crystal	case	functional	remark	Q_Bader of Cu (ground state) [e]	Cu Bader charge (core-hole state, incl. hole charge) [e]
adsorbate-free Cu(111)	surface Cu atom (bonded to H and 9 Cu, and to Ge of the adsorbate; 0.1 Å above the adsorbate-free surface's top heavy atom; one of 2 alike) beside intact adsorbed GeH2, θ = 1.14 nm⁻²	r2SCAN on r2SCAN+rVV10 geometries	at best metastable, as a reacted form is lower	0.03	0.54